DFT results

1. Ba2RuInO6 [Fm-3m], +0.5% biaxial strain in the (111) plane: PBEsol+DMFT (remark: not the ground state) theoretical energy band gap 1.14 eV